Computed values

## Pb3Hg3S2Te4 (space group No. 99)
GGA-PBEsol results
volume: 28 A^3/atom

## Nb2Mo3Se10 (space group Cm), -2.4% biaxial strain in the (001) plane
GFN1-xTB (tight binding) results
remark: doubtful: it relaxed to a cell whose proportions differ from the given one's by over 8%
theoretical band-gap energy: 0.0 eV